| Compound | Space group | System | Theory | Result |
|---|---|---|---|---|
| M-type lutetium tantalate | - | -1% biaxial strain in the (100) plane | GGA-PBEsol | orientationally averaged effective hole mass (harmonic average) 1.869 m0; strain energy 2.912 meV/atom; average in-plane stress (tensile positive) -3.646 GPa |
| trigonal Mg2PbCl6 | P-31m | - | DFT-LDA | Voigt–Reuss–Hill shear modulus 16.23 GPa; Hill-averaged Young's modulus 43.35 GPa; C11 71.39 GPa; C12 37.15 GPa; C13 33.73 GPa |
| trigonal ReCl6 (rhenium hexachloride) | P-31m | - | PBEsol+SOC | net magnetization 0.10 Bohr magnetons per atom |
| In3Ga3AsP5 | Pm | - | r2SCAN+D3(BJ) | enthalpy of formation -0.33 eV per atom |